ZnSiO3 (zinc metasilicate) in R32, neutral H interstitial (H_i), 40-atom cell by PBEsol+D3(BJ) => calculated largest energy gap near the Fermi level 3.223 eV, calculated energy gap between occupied and unoccupied states 0.000 eV
HfRh6Al5 in C2/m, neutral antisite Hf on the Al sublattice (HfAl) (site 2 of 3), 36-atom cell by HSE06 hybrid DFT => N(E) within ~0.4 eV of EF 0.318 states/eV per atom
zircon-type ScVO4 in I41/amd, Au substituting for Sc, 1 in 6 by DFT (PBEsol) => energy of substitution 11.1 eV
Cu12GaGe3 in Fmm2 by PET-OMAD-S (machine-learned potential) => G_VRH 43.67 GPa, Hill-averaged Young's modulus 117.5 GPa, highest Γ-point phonon frequency of the simulation cell 236.4 cm⁻¹, alloy formation enthalpy from the Pmmn parent compounds Cu3Ge and Cu3Ga -2.322 meV atom⁻¹, Poisson's ratio (Voigt–Reuss–Hill average) 0.345, longitudinal wave speed cL in a polycrystal 4.533 km/s
WMo2O6(100) slab in P4_2/mnm, 7.4 Å film by HSE06 hybrid DFT (remark: doubtful: it includes the strain energy of another functional's geometry) => surface energy σ 1.4 J/m2
RuIr7 in Fm-3m by rev-vdW-DF2 => N(E) within ~0.4 eV of EF 0.963 states/eV per atom
RaPbTeO6 in P312, (11-20) surface, 5.5 Å film by HSE12s => calculated E_gap 3.6 eV
YbCo2 in Fd-3m, neutral Yb vacancy (VYb), 24-atom cell by DFT (PBEsol) => spin polarisation of the electronic states near the Fermi level -62.94 %, max. atomic spin moment ms 1.538 Bohr magnetons
RhIn2, slab model of the (10-10) surface, about 13 Å thick, with Al for the outermost In by r2SCAN meta-GGA => N(E) within ~0.2 eV of EF 0.392 states/eV per atom
LiCeSn2(001) slab in Cmcm, 6.8 Å film by DFT (PBEsol) => mean nearest-neighbor separation 2.832 Å, film thickness measured between the outermost atomic centers 5.346 Å, minimum atomic pair distance r_min 2.542 Å
Cs4PtO4, slab model of the (010) surface, about 13 Å thick (on the ordered crystal's own axes), with Se for the outermost O by DFT (PBEsol) => electron affinity (EA) 3.8 eV
ilmenite-type magnesium metatitanate, Ga dopant on a Ti site (GaTi), 1 in 8 by HSE06 hybrid DFT => calculated largest energy gap near the Fermi level 4.704 eV, calculated energy gap between occupied and unoccupied states 0.000 eV, total spin moment per cell 1 Bohr magnetons, max. atomic spin moment ms 0.209 Bohr magnetons [experiment: undoped MgTiO3 (R-3): band gap 3.7 eV (298 K)]
cristobalite-type germanium oxide in P4_12_12, Be dopant on a Ge site (BeGe), 1 in 8 by r2SCAN meta-GGA => cell parameter a 5.065 Å, lattice parameter c 6.818 Å, average distance from the dopant site to its 4 nearest neighbors 1.590 Å, relative variation of the volume per atom -1.184 %
Sr2Ag in C2/m by BEEF-vdW => N(E) within ~0.4 eV of EF 0.861 states/eV per atom
LaYInGa(110) slab in P4mm, 7.8 Å film by DFT-LDA => calculated E_gap 0.0 eV
InSiTe3, neutral Te vacancy (VTe) in a sheet, 30-atom cell, from the pure elements by DFT-LDA (remark: doubtful: it includes the strain energy of another functional's geometry) => formation enthalpy 1.4 eV